Compound & Symmetry & Theory & Remark & Mixing enthalpy with respect to Immm GaO and Immm AlO [meV atom⁻¹] \\
\hline
Al3GaO4 & C2 & DFT-LDA & doubtful: it includes the strain energy of another functional's geometry & -27.56 \\
ordered Al$_{0.25}$Ga$_{0.75}$O & C2 & HSE06 hybrid DFT & - & -26.09 \\